[SevenNet-0 (machine-learned potential)] ZrCoNiZn [I-4m2] (remark: doubtful): V/N = 14.1 Å3/atom
[MACE-MPA-0 (machine-learned potential)] Li3AgBi4Zr2O8Se4 [C222]: V/N = 16.0 Å3/atom
[PET-OMAD-S (machine-learned potential)] HfTi5Rh8In2 [P2/m]: V/N = 15.2 Å3/atom
[MACE-MPA-0 (machine-learned potential)] La4YSn3 [I4/mcm]: V/N = 31.4 Å3/atom